Calculated properties

hafnium zirconium oxide (HfZrO4) [Cmmm, #65], rhenium-on-hafnium substitution by DD-RSH-CAM (remark: spin-orbit coupling matters here, and is left out; less sure for a partly filled d or f shell) => transition level above valence band (+3/+2) 2.10 eV, transition level below conduction band (+3/+2) 4.42 eV, transition level above valence band (+2/+1) 2.61 eV, transition level below conduction band (+2/+1) 3.91 eV, transition level above valence band (+1/0) 2.96 eV, transition level below conduction band (+1/0) 3.56 eV